Calculated properties

Within rev-vdW-DF2, Mo(CO)₃ on the Mo/Si-terminated (110) surface of tetragonal MoSi₂ is found to have a shortest interfacial Mo–Si bond, adsorbate Mo to surface Si of 2.46 angstrom, a nearest-neighbor distance from adsorbate Mo to surface Mo of 2.92 angstrom, a shortest interfacial C–Mo bond, adsorbate C to surface Mo of 1.98 angstrom, a shortest interfacial C–Si bond, adsorbate C to surface Si of 2.43 angstrom, a shortest interfacial O–Mo bond, adsorbate O to surface Mo of 2.42 angstrom and a maximum Mo-C bond length within the adsorbate of 2.17 angstrom.